First-principles data

PET-OMat-S (machine-learned potential) predicts that NaCu3Se2 in R-3m, no. 166 has an elastic constant C11 of 19.99 GPa, an elastic constant C12 of 129.0 GPa, an elastic constant C13 of 26.23 GPa, an elastic constant C33 of 71.90 GPa and an elastic constant C44 of -2.65 GPa.
r2SCAN+D3(BJ) gives MgGeO2 in I4mm, no. 107 (remark: doubtful: the cell is unstable against strain in DFT) an elastic constant C11 of 112.6 GPa, an elastic constant C12 of 139.2 GPa, an elastic constant C13 of 45.01 GPa, an elastic constant C33 of 118.3 GPa and an elastic constant C44 of 23.96 GPa.
MACE-MPA-0 (machine-learned potential) gives Pd5Ni2Si2Ge2 in P3m1, no. 156 an elastic constant C11 of 199.8 GPa, an elastic constant C12 of 136.8 GPa, an elastic constant C13 of 112.1 GPa, an elastic constant C33 of 128.2 GPa and an elastic constant C44 of -39.74 GPa.
PET-OMAD-S (machine-learned potential) gives Pb2SnSiP4 in I-4, no. 82 an elastic constant C11 of 105.6 GPa, an elastic constant C12 of 60.42 GPa, an elastic constant C13 of 35.20 GPa, an elastic constant C33 of 39.53 GPa and an elastic constant C44 of 10.62 GPa.
MACE-MPA-0 (machine-learned potential) predicts that Ti5WIr4 in P4/mmm, no. 123 has an elastic constant C11 of 190.8 GPa, an elastic constant C12 of 210.0 GPa, an elastic constant C13 of 174.4 GPa, an elastic constant C33 of 316.1 GPa and an elastic constant C44 of 75.42 GPa.
PET-OMAD-S (machine-learned potential) predicts that BiGaTe3 in R3m has an elastic constant C11 of 48.95 GPa, an elastic constant C12 of 40.32 GPa, an elastic constant C13 of 43.37 GPa, an elastic constant C33 of 64.59 GPa and an elastic constant C44 of -27.31 GPa.
SevenNet-l3i5 (machine-learned potential) predicts that AsAuF6 in Fm-3m, no. 225 has an elastic constant C11 of 22.65 GPa, an elastic constant C12 of 32.78 GPa and an elastic constant C44 of 1.24 GPa.
DFT (r2SCAN) gives AgCu2Sb4 in R-3m, no. 166 an elastic constant C11 of 90.82 GPa, an elastic constant C12 of 62.14 GPa, an elastic constant C13 of 59.65 GPa, an elastic constant C33 of 63.48 GPa and an elastic constant C44 of -0.05 GPa.